DFT results

With r2SCAN, we obtain for rock-salt NbC (Fm-3m) a density of states within about 0.2 eV of the Fermi level of 0.350 states/eV per atom and a mean Fermi velocity of 8.501 10⁵ m/s.

With r2SCAN, we obtain for CoNi2Si6 (Immm) (biaxially strained by -2.4% in the (001) plane) a density of states within about 0.2 eV of the Fermi level of 0.122 states/eV per atom.

With LDA, we obtain for Cd2SSe (P4/mmm) (remark: doubtful) a density of states within about 0.2 eV of the Fermi level of 0.158 states/eV per atom.

Calculations on Sn2CSi (P3m1) (ε_[0001] = +1.2%, uniaxial) with PBE yield a density of states within about 0.2 eV of the Fermi level of 0.178 states/eV per atom, a mean Fermi velocity of 3.695 10⁵ m/s, an energy relative to the unstrained cell of 1.401 meV/atom and a uniaxial stress, positive in tension of 1.788 GPa.